Computed values

Compound	Symmetry	System	Method	Remark	Lowest optical phonon frequency at Γ (imaginary shown as negative) [cm-1]
CClN	Pmmn, No. 59	under 1.5 GPa	rVV10	-	82.82
TiMo4Ru	C2/m, No. 12	-	PET-OMat-S (machine-learned potential)	-	122.8
LaCdPSe	R-3m, No. 166	-	DFT-PBEsol	-	34.87
TiAu4	Pnma, No. 62	-	EAM (force field)	-	26.45
FeCo9Ni2	P3m1	-	PET-OMat-S (machine-learned potential)	-	35.18
ScZrNi4Al2	P-6m2, No. 187	-	HSEsol	-	114.9
Y5As	R-3m, No. 166	-	DFT-PBEsol	-	38.72
Li4NiN2	Immm, No. 71	-	DFT-HSE06	not the ground state	162.3
AuCu4	I4/mmm, No. 139	-	PET-MAD-S 1.6 (machine-learned potential)	-	74.64
HgCd2S2Se	P3m1	-	MACE-MPA-0 (machine-learned potential)	-	25.14
CaLaNi4As4	P4/mmm, No. 123	-	SevenNet-0 (machine-learned potential)	-	-38.86
Be2Zn5S5Se2	R3m	-	PET-OMat-S (machine-learned potential)	-	35.67
Ta2Mo5	I4/mmm, No. 139	-	EAM (force field)	-	74.09
BeHg3S2Se2	R3m, No. 160	-	DFT-r2SCAN	-	12.86
MgHgSeTe	Pmm2	-	DFT-PBEsol	-	27.52
Zr2Pt2GaBi	I-42d, No. 122	-	DFT-PBEsol	-	81.92
NiCuSn8	C222	-	PET-OMat-S (machine-learned potential)	-	44.26
Pt3B2	Imma	-	PET-OMat-S (machine-learned potential)	-	-47.09
C6H16Cu2N2O12	P-1, No. 2	under 0.5 GPa	r²SCAN+D3(BJ)	-	58.45
KGdSSe	R3m, No. 160	-	DFT-PBEsol	-	96.00
Rb2FeSe2	Ibam, No. 72	-	PET-OMat-S (machine-learned potential)	-	46.89
ScInSe2	P-3m1, No. 164	-	DFT-PBEsol	-	42.14
H5AsCl2	Imm2, No. 44	-	SevenNet-l3i5+D3(BJ) (machine-learned potential)	-	59.57
In3PAs2	I-4m2	-	SevenNet-0+D3(BJ) (machine-learned potential)	-	51.57